c-CeO2(100) (fluorite, Fm-3m, free-standing slab, 6 cation layers), with 1 HF taken up on each face per 29 Å² cell / r2SCAN+rVV10 (remark: the same calculation in HSE06 missed its lab check; sensitive to the arrangement of H; the k-mesh can miss a band edge) / IE from the bulk valence band edge (two-face mean) 7.63 eV
freestanding (010)-oriented monoclinic ZrO2 (P21/c) thin film with a thickness of 6 cation layers, with 2 H2O taken up on each face per 27 Å² cell / one-shot HSE06 on r2SCAN+rVV10 orbitals and geometries (remark: this method missed its lab check; sensitive to the arrangement of H; the k-mesh can miss a band edge) / IE from the bulk valence band edge (two-face mean) 6.80 eV
t-Hf0.5Zr0.5O2 (110) slab in vacuum (P42/nmc, 12 cation layers), indexed on a 3.6 × 3.6 × 5.2 Å cell, Hf and Zr in alternate planes, bare / r2SCAN+rVV10 (remark: the same calculation in HSE06 missed its lab check; it may have no barrier to the lower form; only metastable; the k-mesh can miss a band edge) / IE from the bulk valence band edge (two-face mean) 7.96 eV
isolated slab with 6 metal-atom layers built from bulk ferroelectric Pca21 ZrO2 in the (100) orientation, polar axis c, 1×2 cell, bare, doped with 1 Ca for Zr and 1 O vacancy per 51 Å² cell, dopants in the middle layers / one-shot HSE06 on r2SCAN+rVV10 orbitals and geometries (remark: not checked against measurements; the doped film is only metastable; the k-mesh can miss a band edge) / ionization energy (IE) on the side with the higher vacuum energy 8.35 eV / ionisation energy I measured to the lower of the slab's two vacuum levels 7.96 eV / higher-vacuum-level-side electron affinity 3.49 eV / electron affinity χ at the face with the lower vacuum level 3.10 eV / computed E_gap (counting any surface states) 4.86 eV